Calculated properties

We ran binary-encounter-Bethe (BEB) theory on G0W0 levels//ωB97X-D3(BJ) on gaseous Hacac (name: acetylacetone (enol)) (remark: this method missed its lab check) and found that its maximum total electron-impact ionization cross section is 15.7 Å².
When the point defect Clᵢ in BiSbTe₃ (P2/m, no. 10) (an ordered alloy) is calculated with r2SCAN+rVV10, the r_min(Cl–Te), charge state q = +1 is 2.68 Å.
We ran HSE06 ΔSCF on r2SCAN geometries on Cu on Ga's site in zinc-blende GaSb (F-43m) (charge -2, atom: Sb with 1 Cu at 2.52 Å and 3 Ga at 2.63 Å, 2.5 Å from the defect) (remark: such values missed their lab check, which had only other elements; one k-point can split like atoms by about 0.3 eV) and found that its Sb 3d binding energy shift with respect to the pristine bulk is -0.78 eV.
We ran r2SCAN+rVV10 on the reaction Si-H + HBr → Si-Br + H2 of one molecule with one Si-H bond in hydrogenated amorphous silicon, with 10% H (modelled as H12Si108) (at one 1.5 Å bond picked as typical, with the attacked Si bonded to H at 1.50, Si at 2.33, Si at 2.35 and Si at 2.48 Å, and the leaving H to 1 Si, in the product) (remark: a learned potential made the glass) and found that its partial charge of the attacked silicon from Bader analysis is 0.31 e and its Bader charge q of the Br from the incoming molecule is -0.65 e.
When the Clᵢ–Bi_Si center in c-Si (net spin 0 μB at charge +2 and 1 μB at charge +1) is calculated with DFT (r2SCAN) (remark: one charge is never the lowest (negative U); the pair isn't bound at some charges; this method missed its lab check), the (2+/+) charge transition level above the VBM is 0.40 eV and the (2+/+) charge transition level below the CBM is 0.38 eV.
We ran ωB97X-D3(BJ) on the gas-phase protonolysis TS for Ga(C₂H₅)₂I + HI → Ga(C₂H₅)I₂ + C₂H₆ (singlet path) and found that its distance between the Ga and C atoms of the bond being broken is 2.08 Å, its breaking-bond Ga-C MBO is 0.76, its distance between the H and I atoms of the bond being broken is 1.79 Å, its breaking-bond H-I MBO is 0.62, its r(Ga–I) for the bond being formed is 2.84 Å and its Ga–I Mayer bond order (forming bond) is 0.40.
We ran r2SCAN+rVV10 on layered hexagonal (held flat) ZnO with Ge on 2.08% of the cation sites and compensating vacancies on 2.08% of the cation sites (stress-free, one quasi-random Zn46GeO48 cell) and found that its Zn effective coordination number is 4.4, its average bond length of Zn is 2.020 Å, its Ge effective coordination number is 4.7, its average bond length of Ge is 1.839 Å, its O effective coordination number is 4.3 and its average bond length of O is 2.013 Å.
We ran DFT (r2SCAN) on the point defect Co_Si in Mo₃Si (Pm3̄n, no. 223) (remark: not checked against measurements) and found that its heat of solution of cobalt (references: bulk Co and bulk Si) is 1.68 eV.
We ran B3LYP-D4/C-PCM on the first transition state in the aqueous cleavage of the Ge-O bond of Ge(OH)3-OSiH3 (a cluster model of SiGe's oxide) by HF2⁻ (1 further explicit water, etchant at 1 mol/L, associative path; at this point: Ge-F forms) and found that its Ge(central)–O(leaving) bond length is 1.797 Å, its imaginary frequency magnitude is 96 cm⁻¹, its bond-forming Ge–F distance is 2.374 Å and its angle between the forming bond and the leaving-group bond is 173 degrees.
We ran r2SCAN+rVV10 on N adsorbed on clean W(110), coverage 3.5 nm⁻² (0.85 nm² cell) and found that its avg. Bader partial charge, added N on 3 W is -1.36 e and its mean N-W bond distance for added N coordinated to 3 W is 2.060 Å.
We ran RPBE on r2SCAN geometries on Au diffusing by the vacancy mechanism in Ni₃Si (Pm3̄m, no. 221) (on Ni's site, paired with a vacancy of Ni) (remark: the same calculation in r2SCAN missed its lab check; an upper bound) and found that its activation energy for diffusion with a frozen-in vacancy concentration is 0.77 eV.
When the Mo_In–Al_In center in c-In₂O₃ (charge +1, spin 1, on the In site with 6 O at a mean 2.18 Å and the In site with 6 O at a mean 2.19 Å, about C1 symmetry, nucleus: Mo with 6 O at 2.01 to 2.17 Å, part of the defect and with the most spin) is calculated with PBEsol on HSE06 geometries (remark: not checked against measurements; not a gapped ground state in this method), the ⁹⁵Mo nuclear quadrupole coupling constant is 6.20 MHz.
We ran HSE06 ΔSCF on r2SCAN+rVV10 geometries on a surface Si atom (bonded to 3 N, and to N of the adsorbate; 0.2 Å below the adsorbate-free surface's top heavy atom; Si-N 1.63 to 1.78 Å, Si-adsorbate N 1.86 Å) beside intact adsorbed SiH2(NHtBu)2 on clean β-Si₃N₄(0001) slab (coverage 0.67 per nm²) (remark: its lab check passed, but had no case like this; the surface is metastable, as it has a lower form; partly dissociated, with a bond stretched by over 18%; at best metastable, as a reacted form is lower) and found that its Si 2p3/2 core ionization energy (relative to the vacuum level of the surface with no adsorbate, calibrated using one experimental peak) is 106.74 eV and its binding energy offset of the silicon 2p3/2 photoemission peak from the substrate's own peak is -0.07 eV.
When an O atom (bonded to 2 Si at 1.62 Å with an angle of 131°; 3.7 Å from the defect's centre; 2.9 Å into the amorphous SiO2 from the interface) at a Si dangling bond (backed by three Si, a model of the Pb1 centre) with added F (charge 0; at the interface) in a stack of SiO₂/Si(001) interface is calculated with r2SCAN ΔSCF on HSE06 geometries (remark: atoms' shifts narrowly missed their lab check; one small model of the interface), the ΔEB(O 1s) relative to the same atom in the defect-free system is -0.08 eV.
We ran r2SCAN+rVV10 on polar orthorhombic (Pca21) Hf0.5Zr0.5O2 with Sn on 6.25% of the cation sites ((111) film at +2% biaxial strain, one quasi-random Hf15Zr15Sn2O64 cell) and found that its O effective coordination number is 3.3 and its average bond length of O is 2.141 Å.
We ran r2SCAN on r2SCAN+rVV10 geometries on intact adsorbed SiMe3Cl on clean (111) surface of Cu₂O (coverage 0.81 per nm²) (remark: another termination may be more stable; the surface is metastable, as it has a lower form; includes a rearrangement of the slab; at best metastable, as a reacted form is lower) and found that its adsorbate-induced vacuum level shift relative to the adsorbate-free surface is -1.20 eV.